Simulation summary

HSE06 hybrid DFT gives Pt_Si in 4H-SiC (4H polytype, charge 0, spin 1, on the hexagonal site of Si, about Cs symmetry, nucleus: C with 4 Si at 1.88 to 1.89 Å, 4.76 Å from the atom with the most spin) (remark: the ground state is unsure) a carbon-13 contact hyperfine coupling of 8.00 MHz, a ¹³C anisotropic hyperfine parameter b (A∥ = a + 2b) of 1.27 MHz, a net unpaired spin inside the atomic Voronoi polyhedron of 0.024 electrons, a site-projected net spin of s character (PAW sphere) of 0.003 electrons and a p-projected spin magnetization within the atom's PAW sphere of 0.013 electrons. PBEsol on HSE06 geometries predicts that the Be_C–Be_C pair in cubic diamond (C) (charge +1, spin 1/2, about Cs symmetry, nucleus: C with 4 C at 1.54 to 1.56 Å, 2.46 Å from the atom with the most spin) has a carbon-13 contact hyperfine coupling of 9.00 MHz, a ¹³C anisotropic hyperfine parameter b (A∥ = a + 2b) of 3.24 MHz and a net unpaired spin inside the atomic Voronoi polyhedron of 0.022 electrons.